Simulation summary

| Formula | Symmetry | System | Method | Remark | Result |
|---|---|---|---|---|---|
| diamond cubic Si | Fd-3m | Bi on Si's site next to C on Si's site, net spin 0 μB at charge +1 and 1 μB at charge 0 | DD-r²SCAN | such values missed their lab check | Franck–Condon relaxation energy in charge state +1 after a vertical transition from charge state 0 0.33 eV; Huang–Rhys factor S for relaxation in charge state +1 from the geometry of charge state 0 10; ħΩ (charge +1, +1/0 configuration coordinate) 32 meV; Franck–Condon relaxation energy in charge state 0 after a vertical transition from charge state +1 0.20 eV; Huang–Rhys factor S for relaxation in charge state 0 from the geometry of charge state +1 8.8; ħΩ (charge 0, +1/0 configuration coordinate) 23 meV |
| alpha-quartz GeO2 | - | F substituting for O, net spin 1 μB at charge 0 and 0 μB at charge -1, in a metastable form at charge 0 | HSE06 | one charge is never the lowest (negative U); it has rearranged away from the named sites; such values missed their lab check | Franck–Condon relaxation energy in charge state 0 after a vertical transition from charge state -1 2.31 eV; Franck–Condon relaxation energy in charge state -1 after a vertical transition from charge state 0 2.22 eV |
| 4H-SiC | P63mc, #186 | P substituting for C adjacent to a C vacancy defect, on the hexagonal site of C and the hexagonal site of C, net spin 1 μB at charge 0 and 0 μB at charge -1 | HISS | one charge is never the lowest (negative U); such values missed their lab check | Franck–Condon relaxation energy in charge state 0 after a vertical transition from charge state -1 0.72 eV; Huang–Rhys factor S for relaxation in charge state 0 from the geometry of charge state -1 23; ħΩ (charge 0, 0/-1 configuration coordinate) 29 meV; Franck–Condon relaxation energy in charge state -1 after a vertical transition from charge state 0 0.82 eV; Huang–Rhys factor S for relaxation in charge state -1 from the geometry of charge state 0 22; ħΩ (charge -1, 0/-1 configuration coordinate) 34 meV |
| MgO | Fm-3m | C on O's site, net spin 1 μB at charge -1 and 0 μB at charge -2 | HSE06 | such values missed their lab check | Franck–Condon relaxation energy in charge state -1 after a vertical transition from charge state -2 1.15 eV; Huang–Rhys factor S for relaxation in charge state -1 from the geometry of charge state -2 16; ħΩ (charge -1, -1/-2 configuration coordinate) 64 meV; Franck–Condon relaxation energy in charge state -2 after a vertical transition from charge state -1 1.14 eV; Huang–Rhys factor S for relaxation in charge state -2 from the geometry of charge state -1 16; ħΩ (charge -2, -1/-2 configuration coordinate) 65 meV |
| ordered Hf0.5Zr0.5O2 | Pc, #7 | Si substituting for Hf, net spin 1 μB at charge -1 and 0 μB at charge -2 | DD-r²SCAN | a lower electronic state was found; such values missed their lab check | Franck–Condon relaxation energy in charge state -1 after a vertical transition from charge state -2 1.40 eV; Huang–Rhys factor S for relaxation in charge state -1 from the geometry of charge state -2 31; ħΩ (charge -1, -1/-2 configuration coordinate) 40 meV; Franck–Condon relaxation energy in charge state -2 after a vertical transition from charge state -1 1.06 eV; Huang–Rhys factor S for relaxation in charge state -2 from the geometry of charge state -1 25; ħΩ (charge -2, -1/-2 configuration coordinate) 36 meV |
| α-Al2O3 | R-3c, #167 | interstitial Al, net spin 0 μB at charge +1 and 1 μB at charge 0, in a metastable form at charge +1 | HSE06 | a lower electronic state was found; from an extrapolated curve; such values missed their lab check | Franck–Condon relaxation energy in charge state 0 after a vertical transition from charge state +1 2.49 eV; Huang–Rhys factor S for relaxation in charge state 0 from the geometry of charge state +1 43 |
| rutile SnO2 | P42/mnm, #136 | Cr substituting for Sn, net spin 1 μB at charge +1 and 2 μB at charge 0 | HISS | the spin is unsure; such values missed their lab check | Franck–Condon relaxation energy in charge state +1 after a vertical transition from charge state 0 0.85 eV; Huang–Rhys factor S for relaxation in charge state +1 from the geometry of charge state 0 20; ħΩ (charge +1, +1/0 configuration coordinate) 34 meV; Franck–Condon relaxation energy in charge state 0 after a vertical transition from charge state +1 1.13 eV; Huang–Rhys factor S for relaxation in charge state 0 from the geometry of charge state +1 29; ħΩ (charge 0, +1/0 configuration coordinate) 34 meV |
| beta-Si3N4 | P63/m, #176 | Al substituting for Si adjacent to Si on the N site, on the N site with 3 Si neighbours at a mean 1.74 Å, net spin 0 μB at charge 0 and 1 μB at charge -1, in a metastable form at charge 0 | DD-r²SCAN | a lower electronic state was found; one charge is never the lowest (negative U); the pair isn't bound at some charges; such values missed their lab check | Franck–Condon relaxation energy in charge state 0 after a vertical transition from charge state -1 1.25 eV; Huang–Rhys factor S for relaxation in charge state 0 from the geometry of charge state -1 25; ħΩ (charge 0, 0/-1 configuration coordinate) 44 meV; Franck–Condon relaxation energy in charge state -1 after a vertical transition from charge state 0 1.35 eV; Huang–Rhys factor S for relaxation in charge state -1 from the geometry of charge state 0 32; ħΩ (charge -1, 0/-1 configuration coordinate) 38 meV |
| wurtzite GaN | P63mc | Sc on Ga's site next to interstitial F, net spin 1 μB at charge 0 and 0 μB at charge -1 | r²SCAN | one charge is never the lowest (negative U); from an extrapolated curve; such values missed their lab check | Franck–Condon relaxation energy in charge state 0 after a vertical transition from charge state -1 0.87 eV; Huang–Rhys factor S for relaxation in charge state 0 from the geometry of charge state -1 40 |
| ZnO | - | Re substituting for Zn, net spin 2 μB at charge +3 and 3 μB at charge +2 | r²SCAN | from an extrapolated curve; such values missed their lab check | Franck–Condon relaxation energy in charge state +2 after a vertical transition from charge state +3 0.92 eV; Huang–Rhys factor S for relaxation in charge state +2 from the geometry of charge state +3 39 |
| wurtzite AlN | P63mc | Ir on Al's site, net spin 3 μB at charge -1 and 2 μB at charge -2 | HSE06 | such values missed their lab check | Franck–Condon relaxation energy in charge state -1 after a vertical transition from charge state -2 0.99 eV; Huang–Rhys factor S for relaxation in charge state -1 from the geometry of charge state -2 56; ħΩ (charge -1, -1/-2 configuration coordinate) 14 meV; Franck–Condon relaxation energy in charge state -2 after a vertical transition from charge state -1 0.90 eV; Huang–Rhys factor S for relaxation in charge state -2 from the geometry of charge state -1 40; ħΩ (charge -2, -1/-2 configuration coordinate) 18 meV |
| rhombohedral Bi2Se3 | - | Ti in an interstitial position | r²SCAN+rVV10 with HSE06 band edges | a lower state may be missing; a charge may not be stable; unreliable, as a larger cell changes the relaxation energy greatly; this method missed its lab check on levels | relaxation energy for electron capture in charge state +4 0.11 eV; avg. phonon energy (e⁻ capture at q = +4) 19 meV |